Computed values

At the r2SCAN+U level, In3Fe3CoO10 in R3m shows a maximum local magnetic moment of 3.84 Bohr magnetons, a μ_0M_s of 0.00 T and a min(E_non-FM) − EFM of -154 meV per magnetic atom.
At the HSE06 hybrid DFT level, Cd3ZnCr8S16 in P63mc shows a calculated E_gap of 1.89 eV.